First-principles data

Task: estimate the DFT-r2SCAN result for Mg3 O8 Sn2 Zn1 [#164].
Answer: density 4.977 g/cm³, mean distance to the nearest neighbour 1.976 Å, lattice constant a 6.072 Å, lattice constant c 5.264 Å and mean distance from the Sn site to its 4 nearest neighbours 1.959 Å

Task: estimate the DFT-r2SCAN result for W8Al3C [P422].
Answer: density 15.05 g/cm³, mean distance to the nearest neighbour 2.439 Å, lattice constant a 5.945 Å, lattice constant c 4.880 Å, mean distance from Al to its 10 nearest neighbours 2.558 Å and mean distance from C to its 10 nearest neighbours 2.439 Å

Task: estimate the DFT-HSE06 result for Ge1 O4 Ti1 [#20].
Answer: density 2.403 g/cm³, mean distance to the nearest neighbour 1.742 Å, lattice constant a 8.008 Å, lattice constant b 8.011 Å, lattice constant c 7.950 Å and mean distance from the Ti site to its 4 nearest neighbours 1.791 Å

Q: What does DFT-r2SCAN give for Al1 O4 Ta1 [#13]?
A: The density is 7.483 g/cm³, the mean distance to the nearest neighbour is 1.898 Å, the lattice constant a is 4.525 Å, the lattice constant b is 5.458 Å, the lattice constant c is 4.887 Å and the β of the conventional cell is 91.42 °.
Experiment gives Al1 O4 Ta1 (alumotantite, Pbcn) a density of 7.47 g/cm³.

Task: estimate the DFT-r2SCAN result for Ge1 Hf1 O3 [#160].
Answer: density 7.139 g/cm³, mean distance to the nearest neighbour 1.983 Å, lattice constant a 5.762 Å, lattice constant c 7.258 Å and mean distance from the Ge site to its 3 nearest neighbours 1.977 Å

Task: estimate the DFT-r2SCAN result for ordered ZnTe0.5Se0.5 [#115].
Answer: density 5.474 g/cm³, mean distance to the nearest neighbour 2.522 Å, mean distance from Te to its 4 nearest neighbours 2.615 Å and mean distance from Se to its 4 nearest neighbours 2.492 Å

Q: What does DFT-r2SCAN give for Br2 Cd1 Cl2 Li2 [#65]?
A: The density is 3.719 g/cm³, the mean distance to the nearest neighbour is 2.690 Å, the lattice constant a is 7.491 Å, the lattice constant b is 11.14 Å, the lattice constant c is 3.819 Å and the mean distance from the Cd site to its 6 nearest neighbours is 2.711 Å.

Q: What does rVV10 give for F1 Mg1 O2 Sb1 [#11]?
A: The density is 4.703 g/cm³, the mean distance to the nearest neighbour is 1.995 Å, the lattice constant a is 4.830 Å, the lattice constant b is 3.941 Å, the lattice constant c is 7.312 Å and the β of the conventional cell is 91.05 °.

Q: What does DFT-r2SCAN give for Br1 Cs1 H1 I1 [#6]?
A: The density is 3.256 g/cm³, the mean distance to the nearest neighbour is 2.204 Å, the lattice constant a is 5.843 Å, the lattice constant b is 4.988 Å, the lattice constant c is 6.068 Å and the β of the conventional cell is 100.7 °.

Task: estimate the DFT-r2SCAN result for Ba1 Co1 P2 Rh1 [#119].
Answer: density 6.393 g/cm³, mean distance to the nearest neighbour 2.493 Å, lattice constant a 3.832 Å, lattice constant c 12.77 Å and mean distance from the P site to its 4 nearest neighbours 2.281 Å

Q: What does DFT-r2SCAN give for Ge3 N8 Zr3 [#166]?
A: The density is 6.030 g/cm³, the mean distance to the nearest neighbour is 2.047 Å, the lattice constant a is 6.100 Å, the lattice constant c is 15.47 Å and the mean distance from the Zr site to its first shell of neighbours is 2.119 Å.

Q: What does DFT-r2SCAN give for LiMg2Hf3Ir6 [Immm]?
A: The density is 15.38 g/cm³, the mean distance to the nearest neighbour is 2.719 Å, the lattice constant a is 4.462 Å, the lattice constant b is 6.309 Å, the lattice constant c is 13.37 Å and the mean distance from the Li site to its 14 nearest neighbours is 2.904 Å.

Q: What does DFT-PBEsol give for C1 N2 Ti2 V1 [#139]?
A: The density is 5.645 g/cm³, the mean distance to the nearest neighbour is 2.070 Å, the lattice constant a is 2.944 Å, the lattice constant c is 12.67 Å and the mean distance from the V site to its 6 nearest neighbours is 2.093 Å.

Task: estimate the DFT-r2SCAN result for Al1 Ni2 Ta1 [#123].
Answer: density 10.51 g/cm³, mean distance to the nearest neighbour 2.513 Å, lattice constant a 2.801 Å, lattice constant c 6.552 Å and mean distance from the Ni site to its 13 nearest neighbours 2.669 Å

Q: What does DFT-r2SCAN give for S6 Se1 Te1 Zn8 [#160]?
A: The density is 4.557 g/cm³, the mean distance to the nearest neighbour is 2.361 Å, the lattice constant a is 3.901 Å, the lattice constant c is 76.49 Å and the mean distance from the Zn site to its 4 nearest neighbours is 2.392 Å.

Q: What does DFT-r2SCAN give for Hf1 N4 Nb4 Zr3 [#107]?
A: The density is 8.473 g/cm³, the mean distance to the nearest neighbour is 2.177 Å, the lattice constant a is 4.692 Å, the lattice constant c is 15.66 Å and the mean distance from the Nb site to its first shell of neighbours is 2.163 Å.